First-principles data

| formula | space group | case | method | remark | total magnetic moment per cell [μB] | maximum spin magnetic moment on a single atom [μB] |
|---|---|---|---|---|---|---|
| K2SiAs2 | Ibam | Se substituting for As, 1 in 12 | GGA-PBEsol | doubtful: it relaxed to a cell whose proportions differ from the given one's by over 8% | 0.590 | 0.059 |
| rhombohedral perovskite BiAlO3 | - | chromium incorporated on the aluminum sublattice, 1 out of 8 | GGA-PBEsol | - | 3 | 2.427 |